DFT results

Mg5NiZn4 in P4/mmm, (110) surface, 4.5 Å film by DFT (PBEsol) (remark: doubtful) => D(E) averaged from about 0.2 eV below to about 0.2 eV above EF 0.453 states/eV per atom
Ta-Au compound TaAu5, (10-10) film, about 13 Å thick ({11-20} on the underlying hexagonal axes) by rMS-RPBEl => D(E) averaged from about 0.2 eV below to about 0.2 eV above EF 0.573 states/eV per atom
rhombohedral Pt-Ag-Cu compound Pt2AgCu4 in R3m by BEEF-vdW => D(E) averaged from about 0.2 eV below to about 0.2 eV above EF 0.354 states/eV per atom
tetragonal V-W-Pd compound VWPd4 in P4/mmm by DFT-LDA => D(E) averaged from about 0.2 eV below to about 0.2 eV above EF 0.873 states/eV per atom
Fe6PdNi5 in Cmmm, (010) surface, 10.6 Å film by r2SCAN meta-GGA => D(E) averaged from about 0.2 eV below to about 0.2 eV above EF 0.715 states/eV per atom, spin polarization near EF -67.57 %, maximum atom-resolved spin moment 3.302 μ_B
BaMg in P4/mmm, (101) surface, 12.1 Å film by rev-vdW-DF2 => D(E) averaged from about 0.2 eV below to about 0.2 eV above EF 1.054 states/eV per atom
Ru7Co in P-6m2 by DFT-LDA => D(E) averaged from about 0.2 eV below to about 0.2 eV above EF 0.892 states/eV per atom, spin polarization near EF -0.15 %, maximum atom-resolved spin moment 0.977 μ_B
RhBi2 in P21/c, (001) surface, 12.3 Å film by r2SCAN+D3(BJ)-ATM => D(E) averaged from about 0.2 eV below to about 0.2 eV above EF 0.482 states/eV per atom
hexagonal Ta2CN in P-6m2, (11-20) slab, 5.9 Å film by optB88-vdW => D(E) averaged from about 0.2 eV below to about 0.2 eV above EF 0.592 states/eV per atom
Sr-Rh-Zn compound SrRh2Zn, (11-20) film, about 11 Å thick (on the ordered crystal's own axes) by vdW-DF3-opt1 => D(E) averaged from about 0.2 eV below to about 0.2 eV above EF 0.928 states/eV per atom
orthorhombic Sc5AsSe4 in Immm, (100) slab, 5.7 Å film by DFT (PBEsol) => D(E) averaged from about 0.2 eV below to about 0.2 eV above EF 0.469 states/eV per atom
1T-PdSe2, sheet, 4 layers by rVV10 => D(E) averaged from about 0.2 eV below to about 0.2 eV above EF 0.432 states/eV per atom
tetragonal tantalum germanide (Ta2Ge) in I4/mcm, (101) slab, 8.0 Å film by DFT (PBEsol) => D(E) averaged from about 0.2 eV below to about 0.2 eV above EF 0.762 states/eV per atom
trigonal Nb-V-Mo compound Nb4V2Mo3 in P-3m1, (10-10) slab, 3.9 Å film by HSE06 hybrid DFT => D(E) averaged from about 0.2 eV below to about 0.2 eV above EF 1.009 states/eV per atom
MgAl2B6 in P6/mmm by MS-B86bl => D(E) averaged from about 0.2 eV below to about 0.2 eV above EF 0.088 states/eV per atom
L12 ZrAl3 in Pm-3m, (111) slab, 7.1 Å film by TASK => D(E) averaged from about 0.2 eV below to about 0.2 eV above EF 0.372 states/eV per atom